Calculated properties

La2BiAlO6 (space group P-6m2, No. 187) | SCAN | calculated VBM–CBM gap: 2.55 eV
4H-ZnS | HSE03 | calculated VBM–CBM gap: 3.29 eV [experiment: band gap 3.85 eV (4H)]